| compound | symmetry | theory | remark | Hill shear modulus [GPa] | modulus of elasticity (Hill average) [GPa] | second-order elastic constant C11 [GPa] | second-order elastic constant C12 [GPa] | second-order elastic constant C13 [GPa] | second-order elastic constant C33 [GPa] |
|---|---|---|---|---|---|---|---|---|---|
| InAl2P2N | P3m1 | r²SCAN+D3(BJ)-ATM | doubtful: the cell is unstable against strain in DFT | 32.03 | 86.63 | 126.2 | 88.49 | 58.56 | 227.0 |
| HgCd3S3Se | P3m1, No. 156 | PBE | - | 15.83 | 42.99 | 72.82 | 42.91 | 35.05 | 82.27 |